rev-vdW-DF2//r²SCAN+rVV10 predicts that the reaction Si2H6(g) → Si2H5* + H* (dissociative adsorption) at two bonded surface atoms (bare Si and bare Si) on Si(110) surface with all other surface sites capped by H (1.25 nm² cell) (remark: not checked against measurements) has an adsorption energy of the reactant before it reacts (negative values mean binding) of -0.48 eV and an energy of the product relative to the separated reactants of -2.21 eV.

r²SCAN+rVV10 predicts that the etch step (*O)3SiF + F2(g) → (*O)2SiF2 + *OF (F2 breaking the Si-O back bond) on α-cristobalite SiO2(101) with 4.9 single silanols per nm² (1.63 nm² cell) (remark: not checked against measurements) has a ΔE_ads before reaction (negative if bound) of -0.23 eV and an E(product) − E(separated reactants) of -1.38 eV.